MACE-MPA-0 (machine-learned potential) run on rutile (TiO2) finished: min. optical phonon freq. at Γ (imag. as negative) = -111.8 cm^-1
PET-OMAD-S (machine-learned potential) run on tetragonal SrYGa (#139) finished: min. optical phonon freq. at Γ (imag. as negative) = 60.30 cm^-1
r²SCAN run on ilmenite-type MnNiO3 (R-3), -3% biaxial strain in the (0001) plane, other dimensions held finished: min. optical phonon freq. at Γ (imag. as negative) = 215.7 cm^-1
r²SCAN run on tetragonal YB2 (#139) finished: min. optical phonon freq. at Γ (imag. as negative) = 170.9 cm^-1
r²SCAN run on tetragonal FrTl2NbS4 (#121) finished: min. optical phonon freq. at Γ (imag. as negative) = 25.36 cm^-1, ε∞ (isotropic average) = 5.035, mean long-wavelength refractive index = 2.244, double refraction (ne − no) = -0.326
r²SCAN run on orthorhombic NaLiCu2Br4 (#23) (remark: doubtful: it relaxed to a cell whose proportions differ from the given one's by over 8%) finished: min. optical phonon freq. at Γ (imag. as negative) = 34.08 cm^-1
r²SCAN run on triclinic MnSc2S2Se2 (#1) finished: min. optical phonon freq. at Γ (imag. as negative) = 71.47 cm^-1
GGA-PBEsol run on cubic Ba2LuPO6 (#225), biaxially strained by +0.8% in the (001) plane finished: min. optical phonon freq. at Γ (imag. as negative) = 132.7 cm^-1, ε∞ (isotropic average) = 4.540, mean long-wavelength refractive index = 2.131, double refraction (ne − no) = -0.002